Calculated properties

Calculations on B(Ga) (site 6 of 6) in ordered In0.25Ga0.75P0.875As0.125 in R3m (1 in 18) with HSE06 hybrid DFT yield a substitutional energy of 1.7 eV.
With DFT (PBEsol), we obtain for Zr(Sr) in GaNiMgSr in R3m (1 in 8) a substitutional energy of 0.5 eV.
Calculations on Ir(Co) in CuNiCoSi in F-43m (1 in 8) with HSE06 hybrid DFT (remark: doubtful: it includes the strain energy of another functional's geometry) yield a substitutional energy of -0.6 eV.
With BEEF-vdW, we obtain for La(Sr) in Al4NiPt3Sr2 in C222 (1 in 6) (remark: doubtful: it includes the strain energy of another functional's geometry) a substitutional energy of -0.6 eV.
With PET-OMat-S (machine-learned potential), we obtain for Au(Ge) in Cu2Sb-type AlMnGe in P4/nmm (1 in 8) a substitutional energy of 0.1 eV.
Calculations on Ga(Zn) (site 1 of 2) in ordered Mg0.2Zn0.8O in Immm (1 in 20) with r2SCAN meta-GGA yield a substitutional energy of 0.7 eV.
Calculations on Ti(V) in VZrGe in I4/mmm (1 in 10) with r²SCAN+SOC (remark: doubtful: it includes the strain energy of another functional's geometry) yield a substitutional energy of -0.2 eV.
With DFT (PBEsol), we obtain for Ga(Si) (site 1 of 9) in ordered Sn0.0625Ge0.375Si0.5625 in Pm (1 in 18) a substitutional energy of 0.1 eV.
Calculations on Bi(Sn) in paolovite (SnPd2) (1 in 8) with HSE06 hybrid DFT yield a substitutional energy of 1.1 eV.
Calculations on Sb substituting for Ca in CaTeO4 in P2/c (1 in 8) with HSE06 hybrid DFT yield a substitutional energy of 6.8 eV.
Calculations on As(O) in Ca3SiO in Imma (1 in 6) with SevenNet-0 (machine-learned potential) yield a substitutional energy of 5.9 eV.
With r2SCAN meta-GGA, we obtain for Se(As) in ordered In0.25Al0.75As0.25Sb0.75 in P1 (1 in 4) (remark: doubtful) a substitutional energy of 0.5 eV.
Calculations on Mn(Pt) in L10 PtCo (1 in 16) with r²SCAN+rVV10 yield a substitutional energy of 0.0 eV.
Calculations on Au substituting for Co in LaCo in R-3m (1 in 14) with DFT-LDA (remark: doubtful: it includes the strain energy of another functional's geometry) yield a substitutional energy of -0.4 eV.
With optB88-vdW, we obtain for Si(Sb) (site 3 of 3) in Ga6PAs2Sb3 in P1 (1 in 6) (remark: doubtful: it includes the strain energy of another functional's geometry) a substitutional energy of 0.5 eV.
With AM05, we obtain for Fe substituting for Co in Y2Ru3CoSi4 in P-4m2 (1 in 4) (remark: doubtful: it includes the strain energy of another functional's geometry) a substitutional energy of 0.3 eV.
Calculations on Pb(Au) in β-AuTi3 in Pm-3n (1 in 8) with DFT-LDA (remark: doubtful: it includes the strain energy of another functional's geometry) yield a substitutional energy of 1.0 eV.
Calculations on Rh(Sn) in zeta′-SnAu5 (1 in 4) with HSE06 hybrid DFT (remark: doubtful) yield a substitutional energy of 0.9 eV.
With PET-OMat-S (machine-learned potential), we obtain for Ag(Cu) (12-fold site) in Al6Cu7 in R-3m (1 in 28) a substitutional energy of 0.6 eV.
With HSE06 hybrid DFT, we obtain for Cd substituting for Ge in kesterite Cu2ZnGeS4 in I-4 (1 in 4) (remark: doubtful: it includes the strain energy of another functional's geometry) a substitutional energy of 1.7 eV.
With MACE-MPA-0+D3(BJ) (machine-learned potential), we obtain for P substituting for S (next to 1 Pt and 2 Sn) in Sn2PtS6 in C2/m (1 in 18) a substitutional energy of 1.5 eV.
Calculations on In(Au) in L12 Cu3Au (1 in 8) with DFT-LDA (remark: doubtful: it includes the strain energy of another functional's geometry) yield a substitutional energy of 0.4 eV.
With r2SCAN meta-GGA, we obtain for Nb(Zr) (12-fold site) in Zr6SiSb2 in P31m (1 in 18) a substitutional energy of 0.7 eV.
With DFT-LDA, we obtain for Ti substituting for Ta in AlB2-type TaB2 in P6/mmm (1 in 8) (remark: doubtful: it includes the strain energy of another functional's geometry) a substitutional energy of -1.5 eV.
With r2SCAN meta-GGA, we obtain for Bi(As) (site 3 of 4) in ordered In0.5Ga2.5NAs2 in Pm (1 in 8) a substitutional energy of 1.6 eV.
Calculations on Ag(Ni) in L10 PtNi (1 in 16) with SOGGA (remark: doubtful: it includes the strain energy of another functional's geometry) yield a substitutional energy of 0.9 eV.
With PET-OMAD-S (machine-learned potential), we obtain for As substituting for Si in CoNi3Si8 in Fmmm (1 in 16) a substitutional energy of 1.1 eV.
Calculations on Sn(Al) in AlGa4InSb6 in Pm (1 in 4) with TM (remark: doubtful: it includes the strain energy of another functional's geometry) yield a substitutional energy of 0.6 eV.
With DFT (PBEsol), we obtain for Br(I) in TlScCs2I6 in R-3 (1 in 18) a substitutional energy of -0.6 eV.
With r2SCAN meta-GGA, we obtain for Ru(In) in cubic InN (1 in 16) (remark: doubtful) a substitutional energy of 2.5 eV.
Calculations on Br(S) in Pd3YS4 in Pm-3n (1 in 16) with r²SCAN+D3(BJ) yield a substitutional energy of 0.9 eV.
With HSE06 hybrid DFT, we obtain for Ge substituting for Al in Pt7Al in Fm-3m (1 in 4) a substitutional energy of 1.5 eV.